First-principles data

Calculations on a K₂BaMo₂O₈(011̄5) slab [R3̄m] with r²SCAN+rVV10 yield a surface energy σ of 0.46 J/m2.